[PBEsol] Ag₂ZnI₄ (silver tetraiodozincate) (P4̄2m, tetragonal) (remark: without LO-TO splitting): highest phonon wavenumber at q = 0 (without LO–TO splitting) = 175 cm-1
[PET-OMat-S (machine-learned potential)] LiAg₂SbS₄ (I4̄, tetragonal), +0.5% uniaxial strain along [110] (remark: without LO-TO splitting): highest phonon wavenumber at q = 0 (without LO–TO splitting) = 341 cm-1
[PBEsol] GdCuMnGe₂ (I4̄m2, tetragonal), -2.4% biaxial strain in the (100) plane (remark: without LO-TO splitting): highest phonon wavenumber at q = 0 (without LO–TO splitting) = 285 cm-1
[PBEsol] PbSi₂Ge₃ (Imm2, orthorhombic) (remark: without LO-TO splitting): highest phonon wavenumber at q = 0 (without LO–TO splitting) = 389 cm-1